DFT results

Crystal	Space group	System	Method	Result
Bi<sub>2</sub>Te<sub>4</sub>Zn	-	2D form, biaxial strain ε<sub>∥</sub> = +1.2%	GLLB-SC	calculated band gap 1.16 eV
CO<sub>6</sub>SiSr<sub>2</sub>	No. 155	biaxially strained by +1% in the (0001) plane	PBE	lowest optical phonon at the zone centre (negative if imaginary) 85.58 cm⁻¹
TiBiAl2O6	R3	-	PW91	largest spin moment on one atom 0.745 μB
HfSnO4	R-3m	-	SevenNet-l3i5 (machine-learned potential)	energy of formation -2.41 eV per atom